[PET-MAD-S 1.6+D3(BJ) (machine-learned potential)] Fr2NaTlCl6 (Fm-3m, #225), Li_Na center, on 1 of 4 sublattice sites: substitution energy = 0.08 eV
[DFT-r2SCAN] BaInSnH (P3m1), Pb substituting for In, 1 in 9 (remark: doubtful): substitution energy = 1.03 eV